Computed values

We ran r2SCAN on the 119Sn Mössbauer spectrum of Ba3Pd2Sn4 (space group C2/m) and found that its site-averaged isomer shift δ_IS (CaSnO3 or SnO2 reference) is 2.02 mm/s.
When the Mössbauer hyperfine parameters of 119Sn in Ca3Pt2Sn4 (space group C2/m) is calculated with r2SCAN, the site-averaged isomer shift δ_IS (CaSnO3 or SnO2 reference) is 1.95 mm/s.
When the Mössbauer hyperfine parameters of 119Sn in Au7Sn3 (space group C2/m) is calculated with r2SCAN, the site-averaged isomer shift δ_IS (CaSnO3 or SnO2 reference) is 2.41 mm/s.
When the 119Sn Mössbauer spectrum of Rh4Sn3Si (space group Pm) is calculated with r2SCAN, the site-averaged isomer shift δ_IS (CaSnO3 or SnO2 reference) is 1.77 mm/s.
We ran r2SCAN on the Mössbauer hyperfine parameters of 119Sn in Ag3AuLa2Sn4 (space group P-4m2) and found that its site-averaged isomer shift δ_IS (CaSnO3 or SnO2 reference) is 1.93 mm/s.
We ran r2SCAN on the Mössbauer hyperfine parameters of 119Sn in BaPrS6Sn2 (space group Pmc2_1) and found that its site-averaged isomer shift δ_IS (CaSnO3 or SnO2 reference) is 1.90 mm/s.
When the 119Sn Mössbauer spectrum of La2RhIrSn4 (space group Amm2) is calculated with r2SCAN, the site-averaged isomer shift δ_IS (CaSnO3 or SnO2 reference) is 1.74 mm/s.
When the Mössbauer hyperfine parameters of 119Sn in CuPd3Sn4Sr2 (space group P-4m2) is calculated with r2SCAN, the site-averaged isomer shift δ_IS (CaSnO3 or SnO2 reference) is 1.86 mm/s.